r2SCAN+D3(BJ) run on BeAg2GeS4 (I-4, #82), Bi atom occupying a Ge lattice site (Bi_Ge), substitution level 1/4 finished: net spin moment of the cell = 1 μB, largest spin moment on one atom = 0.131 μB
r2SCAN+rVV10 run on YMn2B2 (I4/mmm, #139) finished: density of states within about 0.4 eV of the Fermi level = 0.453 states/eV per atom, spin polarisation near the Fermi level = -17.19 %, largest spin moment on one atom = 2.192 μB
HSE run on Y4Ag2ZnAl (R-3m, #166), (10-10) face, film 7.3 angstroms in thickness finished: work function = 3.26 eV
r²SCAN run on B2 PtAl (Pm-3m) finished: Poisson's ratio (Hill average) = 0.415
SevenNet-0 (machine-learned potential) run on BaCa3Ru4O12 (Pm, #6) finished: transverse speed of sound in a polycrystal = 2.929 km/s, elastic Debye temperature = 425.6 K
r²SCAN run on Sn2AsTe (P-3m1), Se substituting for Te (site 2 of 2), 1 in 9 finished: density of states within about 0.4 eV of the Fermi level = 0.428 states/eV per atom
HSE run on MgO (P63mc, #186), (11-20) face, film 8.1 angstroms in thickness finished: surface energy = 1.42 J/m2; vs experimental value: MgO (Fm-3m): surface energy 1.2 J/m² (experimental)
r²SCAN run on InB2P2As (P3m1, #156) finished: density of states within about 0.4 eV of the Fermi level = 0.126 states/eV per atom
MACE-MPA-0 (machine-learned potential) run on Hf2Ni2Si3 (P21/m, #11), neutral native Ni interstitial (Ni_i), 28 atoms per supercell, pure elements as reference finished: formation energy = 1.80 eV
r²SCAN run on Hf2Se (P63/mmc, #194) finished: lattice constant a = 3.444 Å, lattice constant c = 12.20 Å, density = 11.56 g/cm³, mean distance to the nearest neighbour = 2.752 Å, shortest distance between two atoms = 2.752 Å; vs experimental value: a = 3.44, c = 12.32 Å (anti-2Ha-NbS2 type)
HISS+SOC run on HgZn2S2Se (P3m1, #156) finished: calculated smallest direct gap = 1.945 eV, hole mass (harmonic mean over directions) = 0.346 m_e
optB86b-vdW run on TaPt6Al (P4/mmm) finished: density of states within about 0.4 eV of the Fermi level = 0.311 states/eV per atom
MGGAC run on TaNb9C5 (P3m1), B substituting for C (site 2 of 5), 20% B finished: density of states within about 0.4 eV of the Fermi level = 0.426 states/eV per atom
r²SCAN run on Cu3BiS4 (I-42m, #121), neutral vacancy on the Bi sublattice (V_Bi), 32 atoms per supercell, pure elements as reference finished: formation energy = 2.57 eV
TASK run on Ga3P2As (P63mc, #186), Cd atom occupying a Ga lattice site (Cd_Ga) (next to 1 As and 3 P), substitution level 1/24 (remark: doubtful: the moment doesn't fit the electron count, so bands are partly filled on this k-mesh) finished: net spin moment of the cell = 0.553 μB, largest spin moment on one atom = 0.054 μB
r²SCAN run on CaRuO3 (R-3c, #167), (11-20) face, film 5.5 angstroms in thickness (remark: doubtful: the cell isn't fully relaxed) finished: density of states within about 0.2 eV of the Fermi level = 0.331 states/eV per atom, spin polarisation near the Fermi level = -90.83 %, largest spin moment on one atom = 1.140 μB
GGA-PBEsol run on YCu6O8Cl (Fm-3m, #225), Zn atom occupying a Cu lattice site (Zn_Cu), substitution level 1/12 finished: substitution energy = -1.34 eV
r2SCAN+SOC run on Ta4Ru5Zn (P4/mmm, #123), neutral H at an interstitial site (H_i), supercell size: 40 atoms finished: density of states within about 0.4 eV of the Fermi level = 0.717 states/eV per atom
r²SCAN run on Pb2CdSeTe2 (C2/m, #12), (110) face, film 12.5 angstroms in thickness finished: electron affinity = 3.74 eV
r2SCAN+D3(BJ) run on W2S2SeTe (Cm, #8) finished: volume = 20.5 Å³/atom
HSE run on Au4AgSn (C2/m, #12), (010) face, film 13.2 angstroms in thickness (remark: doubtful) finished: density of states within about 0.2 eV of the Fermi level = 0.189 states/eV per atom
optB88-vdW run on Pd5Zn4Al (P4/mmm), (110) surface, 4.4 Å film finished: work function = 4.43 eV
HSE run on LaYAgCu, (110) slab, thickness ~8 Å, Zn replacing the outermost Ag atoms finished: density of states within about 0.2 eV of the Fermi level = 0.713 states/eV per atom
HSE run on MoIr5Al4 (P4/mmm, #123), (101) face, film 5.7 angstroms in thickness finished: density of states within about 0.2 eV of the Fermi level = 0.375 states/eV per atom